Computed values

wurtzite ZnO in P6<sub>3</sub>mc, Li–Mg complex (LiZn–MgZn), charge 0, spin 1/2, about Cs symmetry, nucleus: Zn with 4 O at 1.94 to 2.01 Å, 2.01 Å from the atom with the most spin, mean of 2 alike / r2SCAN on HSE06 geometries (remark: the isotropic part lacks core polarization) / ⁶⁷Zn Fermi contact parameter a: -15.1 MHz / ⁶⁷Zn anisotropic hyperfine constant b (A∥ = a + 2b): -1.96 MHz